Simulation summary

formula  symmetry  functional  lattice constant a [Å]  lattice constant b [Å]  lattice constant c [Å]  density [g/cm³]  mean distance to the nearest neighbour [Å]  β of the conventional cell [°]
TiZrH4  C2/m, no. 12  PBE  5.511  3.378  5.493  4.799  1.954  104.4